First-principles data

Q: What does PBEsol give for Mg$_3$Zn$_2$Se$_5$ (I-4m2) (+3% uniaxial strain along [110])?
A: The atomic volume is 25 Å³/atom.

Task: estimate the PET-OMAD-S (machine-learned potential) result for CdZn$_3$SeS$_2$Te (Cm).
Answer: atomic volume 23 Å³/atom

Task: estimate the HSE06 result for NiPdAu$_2$In$_8$ (I4/mmm).
Answer: atomic volume 22 Å³/atom

Q: What does PET-OMAD-S+D3(BJ) (machine-learned potential) give for Ca$_2$GeSiN$_4$ (I-4)?
A: The atomic volume is 12 Å³/atom.

Task: estimate the rVV10 result for Zr$_3$Sc$_3$Ru$_2$Pd$_4$ (I4/mmm).
Answer: atomic volume 18 Å³/atom

Task: estimate the HISS result for Y2Ga2Se (C2/m).
Answer: atomic volume 22 Å³/atom

Task: estimate the PBEsol result for Sc$_3$Zr (P-6m2).
Answer: atomic volume 23 Å³/atom

Task: estimate the PBEsol+D4 result for NaAuAl$_2$Se$_4$ (I-4).
Answer: atomic volume 24 Å³/atom